Computed values

RPBE run on near-interface dangling-bond defect on a C atom bonded to three Si atoms, in SiO2 on the polar (0001)/(000-1) surfaces of 4H-SiC, 0.8 Å into the 4H-SiC from interface 2, the C face, (000-1), of 4H-SiC against SiO2, total charge 0, reaction: C• + NH3 → C-NH2 + H (remark: one path at one site in one model; not checked against measurements) finished: E_IS relative to neutral DB + NH3(g) = 0.06 eV, transition-state energy relative to the isolated neutral dangling bond and gas-phase NH3 = 3.36 eV, final-state energy on the reaction path, measured from the unreacted neutral dangling bond and isolated NH3 = 2.46 eV
RPBE run on Si-centred dangling bond with O₂Si back-bonds near the interface of SiO2 grown on Si(110), 1.4 Å into the amorphous SiO2 from interface 1, total charge 0, reaction: Si• + NH3 → Si-NH2 + H (remark: one path at one site in one model; the released atom ends up bonded, not free; an end point may not be fully relaxed; not checked against measurements) finished: E_IS relative to neutral DB + NH3(g) = 1.03 eV
r2SCAN+rVV10 run on unsaturated bond on a Si atom bonded to three other Si atoms, close to the interface of HfO2 on Si(001), 0.7 Å into the Si from interface 2, the lower (001) face of Si against HfO2, total charge 0, reaction: Si• + NH3 → Si-NH2 + H (remark: one path at one site in one model; the released atom ends up bonded, not free; not checked against measurements) finished: E_IS relative to neutral DB + NH3(g) = -1.03 eV, final-state energy on the reaction path, measured from the unreacted neutral dangling bond and isolated NH3 = -1.09 eV